Computed values

When a surface Cu atom (bonded to 8 Cu, and to O of the adsorbate; 0.1 Å above the adsorbate-free surface's top heavy atom; one of 2 alike) beside intact adsorbed iPrOH on uncovered (100) face of copper (coverage 0.99 × 10¹⁴ cm⁻²) is calculated with r²SCAN on r²SCAN+rVV10 geometries, the Bader atomic charge q(Cu) in the electronic ground state is 0.12 e and the final-state partial charge on Cu from Bader analysis, including the charge of the core hole is 0.60 e.